{"formula": "Ta", "sg": "Pm-3n", "case": "(111) surface", "xc": "r²SCAN+rVV10", "surface energy [J/m²]": 3.12, "measured": "Ta (bcc, Im-3m): mean surface energy 2.9 J/m² (best value, extrapolated to 0 K)"}
{"formula": "InGa2Te3", "sg": "C2/m", "xc": "HSE06 hybrid DFT", "calculated least direct gap [eV]": 1.89, "calculated band gap with spin-orbit coupling [eV]": 1.77, "density [g/cm³]": 4.99, "energy above competing phases [meV/atom]": 17}
{"formula": "AlMn2Si", "sg": "I4/mmm", "case": "(112) surface plane", "xc": "RPBE", "adsorption energy of C by RPBE [eV]": 2.41}
{"formula": "Al4CoLu2Ge2", "sg": "I4/mmm", "xc": "r2SCAN meta-GGA", "magnetic moment [μB per atom]": 0.00}
{"formula": "V2TiSrO8", "sg": "C2/m", "xc": "r2SCAN meta-GGA", "volume [Å³ per atom]": 14.4}
{"formula": "Bi2Sr2O2S3", "sg": "C2/m", "xc": "r2SCAN meta-GGA", "volume [Å³ per atom]": 22.9}
{"formula": "SnHfSrBaO6", "sg": "F-43m", "xc": "HSE06 hybrid DFT", "volume [Å³ per atom]": 13.9}
{"formula": "SrIn2Se2S2", "sg": "Cccm", "xc": "r²SCAN+rVV10", "formation energy [eV per atom]": -1.24}